Computed values

With LDA, we obtain for CsRbLiInCl6 (#216) a mean electron effective mass of 0.47 m_e.
With LDA, we obtain for a two-dimensional crystal of GaInSSe (P3m1) (3L) a mean electron effective mass of 0.17 m_e.
Calculations on Si$_2$GeO$_6$ (C222) with r2SCAN+D3(BJ) yield a mean electron effective mass of 0.54 m_e.
With GGA-PBEsol, we obtain for CdZn$_2$SSe$_2$ (P1) a mean electron effective mass of 0.10 m_e.
Calculations on Al$_5$PAs$_3$Sb (Imm2) with GGA-PBE yield a mean electron effective mass of 0.21 m_e.
Calculations on InAlS3 (R3c) with GGA-PBE yield a mean electron effective mass of 0.14 m_e.
With r²SCAN, we obtain for Al2GaPAs2 (P1) (remark: doubtful) a mean electron effective mass of 0.33 m_e.
Calculations on MgGeTi2O6 (#146) with r²SCAN yield a mean electron effective mass of 2.69 m_e.